Simulation summary

We ran r2SCAN on orthorhombic CuTaS$_{3}$ in Pnma, #62 (at T = 600 K) and found that its lattice thermal conductivity (k$_{L}$) is 3.6 W m⁻¹ K⁻¹, its isotopically pure κ$_{ph}$ is 3.6 W m⁻¹ K⁻¹, its lattice thermal conductivity including grain-boundary scattering (100 nm grains) is 2.3 W m⁻¹ K⁻¹, its lattice thermal diffusivity is 1.8 mm²/s, its C$_{V}$ is 2.02 MJ/(m³ K) and its C$_{v}$-weighted anharmonic phonon linewidth as % of frequency is 4.1.
When tetragonal CaGaAlSe$_{4}$ in P4/nbm, #125 (at T = 600 K) is calculated with r2SCAN+rVV10, the lattice contribution to the thermal conductivity parallel to a is 0.91 W m⁻¹ K⁻¹, the lattice thermal conductivity along the b axis is 0.91 W m⁻¹ K⁻¹ and the c-axis phonon thermal conductivity k$_{ph}$ is 1.9 W m⁻¹ K⁻¹.
When monoclinic Ga$_{2}$Ti$_{7}$O$_{6}$ in C2/m, #12 (at T = 600 K) is calculated with r2SCAN (remark: metallic, and in good metals electrons carry most of the heat; by r2SCAN, their part is 6.8 W/(m K) at 300 K; the lattice part leaves out scattering by electrons, so may be too high), the lattice thermal conductivity (k$_{L}$) is 5.1 W m⁻¹ K⁻¹, the isotopically pure κ$_{ph}$ is 5.1 W m⁻¹ K⁻¹, the lattice thermal conductivity including grain-boundary scattering (100 nm grains) is 3.9 W m⁻¹ K⁻¹, the lattice thermal diffusivity is 1.5 mm²/s, the C$_{V}$ is 3.30 MJ/(m³ K) and the C$_{v}$-weighted anharmonic phonon linewidth as % of frequency is 1.9.
When Y5Ru2O12 in C2/m (at 600 K) is calculated with r2SCAN, the lattice contribution to the thermal conductivity parallel to a is 4.7 W m⁻¹ K⁻¹, the lattice thermal conductivity along the b axis is 6.8 W m⁻¹ K⁻¹ and the c-axis phonon thermal conductivity k$_{ph}$ is 4.0 W m⁻¹ K⁻¹.
When rhombohedral BiInO$_{3}$ in R3c, #161 (at T = 300 K) is calculated with r2SCAN, the lattice thermal conductivity (k$_{L}$) is 4.1 W m⁻¹ K⁻¹, the isotopically pure κ$_{ph}$ is 4.1 W m⁻¹ K⁻¹, the lattice thermal conductivity including grain-boundary scattering (100 nm grains) is 2.8 W m⁻¹ K⁻¹, the lattice thermal diffusivity is 1.7 mm²/s, the C$_{V}$ is 2.39 MJ/(m³ K) and the C$_{v}$-weighted anharmonic phonon linewidth as % of frequency is 4.4.
We ran r2SCAN on half-Heusler HfCoAs (at T = 600 K) and found that its lattice thermal conductivity (k$_{L}$) is 9.4 W m⁻¹ K⁻¹, its isotopically pure κ$_{ph}$ is 9.4 W m⁻¹ K⁻¹, its lattice thermal conductivity including grain-boundary scattering (100 nm grains) is 6.3 W m⁻¹ K⁻¹, its lattice thermal diffusivity is 3.7 mm²/s, its C$_{V}$ is 2.54 MJ/(m³ K) and its C$_{v}$-weighted anharmonic phonon linewidth as % of frequency is 1.1.
We ran r2SCAN on PrB3O6 in C2/c (at 300 K) and found that its lattice thermal conductivity (k$_{L}$) is 6.1 W m⁻¹ K⁻¹, its isotopically pure κ$_{ph}$ is 6.2 W m⁻¹ K⁻¹, its lattice thermal conductivity including grain-boundary scattering (100 nm grains) is 4.8 W m⁻¹ K⁻¹, its lattice thermal diffusivity is 2.7 mm²/s, its C$_{V}$ is 2.29 MJ/(m³ K) and its C$_{v}$-weighted anharmonic phonon linewidth as % of frequency is 1.5.
When rhombohedral Ba$_{3}$TeO$_{6}$ in R$\bar{3}$, #148 (at T = 600 K) is calculated with r2SCAN, the lattice thermal conductivity (k$_{L}$) is 1.6 W m⁻¹ K⁻¹, the isotopically pure κ$_{ph}$ is 1.6 W m⁻¹ K⁻¹, the lattice thermal conductivity including grain-boundary scattering (100 nm grains) is 1.3 W m⁻¹ K⁻¹, the lattice thermal diffusivity is 0.74 mm²/s, the C$_{V}$ is 2.10 MJ/(m³ K) and the C$_{v}$-weighted anharmonic phonon linewidth as % of frequency is 4.9.
We ran r2SCAN on cubic Ba$_{2}$YbSbO$_{6}$ in Fm$\bar{3}$m, #225 (at T = 600 K) and found that its lattice thermal conductivity (k$_{L}$) is 2.7 W m⁻¹ K⁻¹, its isotopically pure κ$_{ph}$ is 2.7 W m⁻¹ K⁻¹, its lattice thermal conductivity including grain-boundary scattering (100 nm grains) is 2.3 W m⁻¹ K⁻¹, its lattice thermal diffusivity is 1.0 mm²/s, its C$_{V}$ is 2.66 MJ/(m³ K) and its C$_{v}$-weighted anharmonic phonon linewidth as % of frequency is 4.8.
We ran r2SCAN on tetragonal Be$_{2}$SeS in P$\bar{4}$m2, #115 (at T = 300 K) and found that its lattice thermal conductivity (k$_{L}$) is 78 W m⁻¹ K⁻¹, its isotopically pure κ$_{ph}$ is 100 W m⁻¹ K⁻¹, its lattice thermal conductivity including grain-boundary scattering (100 nm grains) is 27 W m⁻¹ K⁻¹, its lattice thermal diffusivity is 39 mm²/s, its C$_{V}$ is 2.00 MJ/(m³ K) and its C$_{v}$-weighted anharmonic phonon linewidth as % of frequency is 0.28.
When orthorhombic La$_{4}$N$_{2}$Te$_{3}$ in Pnma, #62 (at T = 600 K) is calculated with r2SCAN+rVV10, the lattice thermal conductivity (k$_{L}$) is 0.86 W m⁻¹ K⁻¹, the isotopically pure κ$_{ph}$ is 0.87 W m⁻¹ K⁻¹, the lattice thermal conductivity including grain-boundary scattering (100 nm grains) is 0.76 W m⁻¹ K⁻¹, the lattice thermal diffusivity is 0.61 mm²/s, the C$_{V}$ is 1.42 MJ/(m³ K) and the C$_{v}$-weighted anharmonic phonon linewidth as % of frequency is 3.8.
We ran r2SCAN+U on rhombohedral AgFe(CO$_{3}$)$_{2}$ in R$\bar{3}$, #148 (at T = 300 K) and found that its lattice contribution to the thermal conductivity parallel to a is 4.1 W m⁻¹ K⁻¹, its lattice thermal conductivity along the b axis is 4.1 W m⁻¹ K⁻¹ and its c-axis phonon thermal conductivity k$_{ph}$ is 1.9 W m⁻¹ K⁻¹.